{"compound": "MgZrN2", "space_group": "R-3m", "system": "-2% biaxial strain in the (0001) plane", "method": "hybrid DFT (HSE06)", "calculated E_g^dir [eV]": 2.934}
{"compound": "YAP (yttrium orthoaluminate)", "method": "hybrid DFT (HSE06)", "calculated E_g^dir [eV]": 7.385}